r2SCAN predicts that the (010) Ga₂Au₄Y₃ surface (C2/m, #12) (6.8 Å thick film) has a surface energy of 1.4 J/m2.

PET-MAD-S 1.6 (machine-learned potential) gives the (010) Al₂B₃As₃Sb₂ surface (Imm2, #44) (5.6 Å thick film) (remark: doubtful: the cells may differ in a second way, such as a distortion that only some of them made, so their differences needn't come from the stated change) a surface energy of 0.9 J/m2.

r2SCAN gives the (110) surface of YSc2InN4 (Imma) (4.6 Å film) a surface energy of 1.1 J/m2.

LDA gives the (110) RuHf₂ surface (P4/mmm, #123) (4.5 Å thick film) (remark: doubtful: it includes the strain energy of another functional's geometry) a surface energy of 2.2 J/m2.

PBEsol gives the (010) Ag₂GeSTe₂ surface (Cmc2₁, #36) (10.9 Å thick film) a surface energy of 0.2 J/m2.

AM05 predicts that the (100) surface of Fe5B2 (Cmmm) (4.3 Å film) (remark: doubtful: it includes the strain energy of another functional's geometry) has a surface energy of 3.4 J/m2.

PBEsol gives the (100) Fe₄TmSi₂ surface (P4₂/mnm, #136) (6.9 Å thick film) a surface energy of 2.5 J/m2.

HSE06 gives the (010) Sb₄SeTe₅ surface (Imm2, #44) (12.3 Å thick film) (remark: doubtful: it includes the strain energy of another functional's geometry) a surface energy of -0.3 J/m2.

PBEsol predicts that the (100) surface of Ga2PAs (Pca21) (10.2 Å film) has a surface energy of 0.6 J/m2.

r2SCAN gives the (100) Pt₅Rh₅Nb₂ surface (C2/m, #12) (10.4 Å thick film) a surface energy of 2.4 J/m2.

r2SCAN gives the (101) Cu₇Ag₃ surface (P4/mmm, #123) (5.6 Å thick film) a surface energy of 1.5 J/m2.

PET-OMAD-S (machine-learned potential) gives the (010) Al₃TaTi₂ surface (Cmmm, #65) (11.9 Å thick film) a surface energy of 1.7 J/m2.

vdW-DF2 predicts that the (110) CoTa surface (Cmcm, #63) (4.2 Å thick film) (remark: doubtful: it includes the strain energy of another functional's geometry) has a surface energy of 2.0 J/m2.

r²SCAN+SOC predicts that the (110) In₄Pd₅Hf surface (P4/mmm, #123) (9.4 Å thick film) (remark: doubtful: it includes the strain energy of another functional's geometry) has a surface energy of 1.0 J/m2.

vdW-DF-cx predicts that the (110) AuIrLa₃ surface (Cmcm, #63) (11.9 Å thick film) (remark: doubtful: it includes the strain energy of another functional's geometry) has a surface energy of 1.3 J/m2.

HSE06 gives the (100) surface of Ag2GeS2Se (Cmc21) (11.8 Å film) a surface energy of 0.1 J/m2.